Q: What does r2SCAN meta-GGA give for a neutral W vacancy (site 2 of 3) in HfW3N2 in P4mm, No. 99 (24-site supercell)?
A: The maximum host-atom displacement is 0.061 Å.

Task: estimate the r2SCAN meta-GGA result for a neutral S vacancy in Zr2CuS4 in I4_1/amd, No. 141 (28-site supercell).
Answer: maximum host-atom displacement 0.589 Å